Relaxed structures from a DFT study of the etch step CF3I(g) → CF2 (near the surface, with no covalent bond to it) + F (on 1 Si) + I (on 1 C and 1 Si) (CF3I breaking its C-I bond) on bare 4H-SiC(11-20)

They can include metastable forms and reference structures, such as a clean host or a free molecule. Learned potentials proposed many of the starting structures, and made any amorphous part.

A slab (C57F3ISi56), relaxed in r2SCAN+rVV10 with the first 48 atoms held:
117
Lattice="10.6518 0 0 0 10.0683 0 0 0 27.5" pbc="T T F"
C 5.323 3.176 6
C 10.648 3.176 6
C 0.009 8.21 6
C 5.334 8.21 6
C 3.58 0.685 6.093
C 8.906 0.686 6.093
C 1.751 5.72 6.093
C 7.077 5.72 6.093
Si 0.177 4.915 6.233
Si 5.503 4.915 6.233
Si 5.154 9.95 6.233
Si 10.48 9.95 6.233
Si 3.742 2.418 6.278
Si 9.068 2.418 6.278
Si 1.589 7.452 6.278
Si 6.915 7.453 6.278
Si 2.654 0.008 7.532
Si 7.98 0.009 7.532
C 0.896 0.635 7.545
C 6.222 0.635 7.545
Si 0.884 2.519 7.497
Si 6.21 2.519 7.497
Si 2.677 5.043 7.533
Si 8.003 5.043 7.533
C 4.435 5.669 7.545
C 9.761 5.669 7.545
Si 4.447 7.553 7.497
Si 9.773 7.553 7.497
C 2.646 3.164 7.559
C 7.971 3.164 7.559
C 2.685 8.198 7.559
C 8.011 8.198 7.559
C 3.536 0.614 9.109
C 8.862 0.615 9.109
Si 3.553 2.506 9.117
Si 8.879 2.507 9.117
C 0.009 3.133 9.095
C 5.335 3.133 9.095
Si 0.018 5.021 9.114
Si 5.344 5.021 9.114
C 1.795 5.648 9.109
C 7.121 5.649 9.109
Si 1.778 7.54 9.117
Si 7.104 7.542 9.118
C 5.322 8.167 9.095
C 10.648 8.167 9.095
Si 5.313 10.055 9.114
Si 10.639 10.055 9.114
C 0.887 0.616 10.642
C 6.21 0.615 10.647
Si 0.883 2.511 10.642
Si 6.209 2.509 10.644
C 2.659 3.144 10.642
C 7.984 3.144 10.646
Si 2.669 5.031 10.645
Si 7.994 5.031 10.647
C 4.447 5.652 10.647
C 9.771 5.651 10.645
Si 4.45 7.549 10.649
Si 9.774 7.546 10.646
C 2.672 8.177 10.644
C 7.998 8.177 10.647
Si 2.665 10.063 10.643
Si 7.986 10.064 10.643
C 3.542 0.613 12.171
C 8.86 0.612 12.177
Si 3.551 2.503 12.167
Si 8.878 2.503 12.17
C 0.006 3.133 12.191
C 5.33 3.137 12.197
Si 0.018 5.021 12.176
Si 5.346 5.026 12.179
C 1.796 5.649 12.181
C 7.122 5.649 12.185
Si 1.781 7.54 12.173
Si 7.105 7.542 12.179
C 5.325 8.167 12.2
C 10.649 8.166 12.195
Si 5.319 10.057 12.191
Si 10.638 10.054 12.172
Si 2.664 0.006 13.743
C 0.908 0.632 13.729
C 2.643 3.17 13.715
C 7.967 3.164 13.736
C 9.761 5.668 13.748
C 2.693 8.194 13.729
C 8.009 8.192 13.743
Si 7.977 0.005 13.755
C 6.216 0.629 13.753
Si 0.886 2.516 13.783
Si 6.21 2.504 13.77
Si 2.679 5.047 13.757
Si 8.002 5.044 13.763
C 4.442 5.664 13.755
Si 4.462 7.564 13.811
Si 9.773 7.552 13.797
Si 3.691 2.406 15.011
Si 9.089 2.415 14.993
Si 1.599 7.453 15.012
Si 6.909 7.454 15.035
Si 10.501 9.945 15.041
Si 0.184 4.918 15.055
Si 5.505 4.92 15.074
C 3.572 0.679 15.168
C 8.935 0.685 15.168
C 1.758 5.719 15.2
C 7.08 5.712 15.215
Si 5.204 9.996 15.185
C 0.008 3.178 15.284
C 5.298 3.16 15.31
C 0.018 8.208 15.289
C 5.336 8.217 15.312
I 6.18 1.334 17.29
F 7.679 8.851 17.735
C 6.844 9.601 18.465
F 5.809 8.85 18.826
F 7.489 10.001 19.56

A slab (C57F3ISi56), relaxed in r2SCAN+rVV10 with the first 48 atoms held:
117
Lattice="10.6518 0 0 0 10.0683 0 0 0 27.5" pbc="T T F"
C 5.323 3.176 6
C 10.648 3.176 6
C 0.009 8.21 6
C 5.334 8.21 6
C 3.58 0.685 6.093
C 8.906 0.686 6.093
C 1.751 5.72 6.093
C 7.077 5.72 6.093
Si 0.177 4.915 6.233
Si 5.503 4.915 6.233
Si 5.154 9.95 6.233
Si 10.48 9.95 6.233
Si 3.742 2.418 6.278
Si 9.068 2.418 6.278
Si 1.589 7.452 6.278
Si 6.915 7.453 6.278
Si 2.654 0.008 7.532
Si 7.98 0.009 7.532
C 0.896 0.635 7.545
C 6.222 0.635 7.545
Si 0.884 2.519 7.497
Si 6.21 2.519 7.497
Si 2.677 5.043 7.533
Si 8.003 5.043 7.533
C 4.435 5.669 7.545
C 9.761 5.669 7.545
Si 4.447 7.553 7.497
Si 9.773 7.553 7.497
C 2.646 3.164 7.559
C 7.971 3.164 7.559
C 2.685 8.198 7.559
C 8.011 8.198 7.559
C 3.536 0.614 9.109
C 8.862 0.615 9.109
Si 3.553 2.506 9.117
Si 8.879 2.507 9.117
C 0.009 3.133 9.095
C 5.335 3.133 9.095
Si 0.018 5.021 9.114
Si 5.344 5.021 9.114
C 1.795 5.648 9.109
C 7.121 5.649 9.109
Si 1.778 7.54 9.117
Si 7.104 7.542 9.118
C 5.322 8.167 9.095
C 10.648 8.167 9.095
Si 5.313 10.055 9.114
Si 10.639 10.055 9.114
C 0.887 0.617 10.646
C 6.21 0.616 10.648
Si 0.886 2.512 10.643
Si 6.207 2.509 10.644
C 2.66 3.143 10.646
C 7.984 3.144 10.644
Si 2.669 5.03 10.645
Si 7.993 5.031 10.645
C 4.445 5.652 10.643
C 9.771 5.651 10.645
Si 4.448 7.548 10.645
Si 9.774 7.547 10.645
C 2.67 8.177 10.645
C 7.998 8.178 10.647
Si 2.665 10.064 10.649
Si 7.986 10.065 10.644
C 3.535 0.614 12.187
C 8.87 0.615 12.181
Si 3.553 2.504 12.176
Si 8.882 2.508 12.165
C 0.011 3.133 12.194
C 5.334 3.132 12.19
Si 0.02 5.022 12.173
Si 5.34 5.02 12.174
C 1.795 5.648 12.181
C 7.118 5.649 12.178
Si 1.779 7.542 12.175
Si 7.099 7.541 12.173
C 5.32 8.169 12.189
C 10.647 8.166 12.197
Si 5.314 10.057 12.19
Si 10.645 10.053 12.177
Si 7.971 0.005 13.737
C 6.22 0.63 13.746
C 2.645 3.161 13.735
C 7.969 3.165 13.724
C 4.431 5.67 13.738
C 9.758 5.669 13.742
C 2.683 8.199 13.732
C 8.007 8.196 13.739
Si 2.672 0.01 13.777
C 0.896 0.634 13.757
Si 0.889 2.517 13.79
Si 6.204 2.514 13.787
Si 2.678 5.04 13.758
Si 7.999 5.045 13.754
Si 4.447 7.555 13.788
Si 9.768 7.552 13.794
Si 3.737 2.413 15.024
Si 9.072 2.433 14.989
Si 5.5 4.919 15.049
Si 6.895 7.442 15.015
Si 1.593 7.455 15.014
Si 0.174 4.92 15.05
Si 10.481 9.942 15.061
C 3.608 0.681 15.206
C 8.891 0.687 15.21
C 1.746 5.721 15.196
C 7.079 5.71 15.197
Si 5.228 9.97 15.169
C 5.315 3.185 15.273
C 10.646 3.177 15.285
C 0.005 8.207 15.296
C 5.318 8.192 15.277
I 6.892 0.56 17.296
F 4.324 1.47 18.484
F 4.516 9.387 18.604
C 5.167 0.469 18.717
F 5.634 0.583 19.96

A slab (C57F3ISi56), relaxed in r2SCAN+rVV10 with the first 48 atoms held:
117
Lattice="10.6518 0 0 0 10.0683 0 0 0 27.5" pbc="T T F"
C 5.323 3.176 6
C 10.648 3.176 6
C 0.009 8.21 6
C 5.334 8.21 6
C 3.58 0.685 6.093
C 8.906 0.686 6.093
C 1.751 5.72 6.093
C 7.077 5.72 6.093
Si 0.177 4.915 6.233
Si 5.503 4.915 6.233
Si 5.154 9.95 6.233
Si 10.48 9.95 6.233
Si 3.742 2.418 6.278
Si 9.068 2.418 6.278
Si 1.589 7.452 6.278
Si 6.915 7.453 6.278
Si 2.654 0.008 7.532
Si 7.98 0.009 7.532
C 0.896 0.635 7.545
C 6.222 0.635 7.545
Si 0.884 2.519 7.497
Si 6.21 2.519 7.497
Si 2.677 5.043 7.533
Si 8.003 5.043 7.533
C 4.435 5.669 7.545
C 9.761 5.669 7.545
Si 4.447 7.553 7.497
Si 9.773 7.553 7.497
C 2.646 3.164 7.559
C 7.971 3.164 7.559
C 2.685 8.198 7.559
C 8.011 8.198 7.559
C 3.536 0.614 9.109
C 8.862 0.615 9.109
Si 3.553 2.506 9.117
Si 8.879 2.507 9.117
C 0.009 3.133 9.095
C 5.335 3.133 9.095
Si 0.018 5.021 9.114
Si 5.344 5.021 9.114
C 1.795 5.648 9.109
C 7.121 5.649 9.109
Si 1.778 7.54 9.117
Si 7.104 7.542 9.118
C 5.322 8.167 9.095
C 10.648 8.167 9.095
Si 5.313 10.055 9.114
Si 10.639 10.055 9.114
C 0.887 0.618 10.642
C 6.212 0.617 10.646
Si 0.884 2.513 10.644
Si 6.209 2.512 10.646
C 2.66 3.143 10.645
C 7.985 3.145 10.647
Si 2.669 5.03 10.645
C 4.447 5.65 10.645
C 9.77 5.652 10.644
Si 4.45 7.545 10.643
Si 9.77 7.546 10.643
C 2.672 8.177 10.642
Si 2.664 10.063 10.643
Si 7.988 10.063 10.646
Si 7.993 5.033 10.65
C 7.995 8.177 10.65
C 3.539 0.614 12.178
C 8.863 0.618 12.186
Si 3.556 2.506 12.172
Si 8.879 2.512 12.176
C 0.009 3.136 12.193
C 5.337 3.13 12.195
Si 0.017 5.024 12.175
Si 5.346 5.02 12.178
C 1.794 5.648 12.18
C 7.122 5.646 12.19
Si 1.774 7.54 12.166
Si 7.105 7.54 12.189
C 5.324 8.166 12.186
C 10.644 8.167 12.19
Si 5.315 10.052 12.177
Si 10.638 10.053 12.166
Si 2.657 0.006 13.749
C 0.9 0.641 13.728
C 2.647 3.163 13.73
C 7.971 3.162 13.745
C 4.436 5.665 13.742
C 9.76 5.67 13.747
C 2.683 8.195 13.715
C 8.005 8.194 13.747
C 6.222 0.632 13.756
Si 0.888 2.522 13.785
Si 6.207 2.517 13.8
Si 2.681 5.041 13.756
Si 7.995 5.053 13.782
Si 4.444 7.548 13.775
Si 9.77 7.554 13.79
Si 7.978 10.067 13.752
Si 3.745 2.42 15.012
Si 9.067 2.416 15.02
Si 1.601 7.449 15
Si 10.509 9.949 15.034
Si 0.177 4.914 15.052
Si 5.514 4.931 15.062
Si 6.944 7.492 15.114
Si 5.137 9.929 15.056
C 3.573 0.687 15.192
C 8.913 0.664 15.223
C 1.75 5.716 15.196
C 7.085 5.728 15.229
C 5.322 3.184 15.29
C 10.648 3.169 15.286
C 0.028 8.216 15.274
C 5.304 8.192 15.26
I 7.963 8.915 17.394
F 5.933 7 18.404
F 7.944 6.298 18.761
C 7.155 7.367 18.767
F 7.11 7.859 20.003
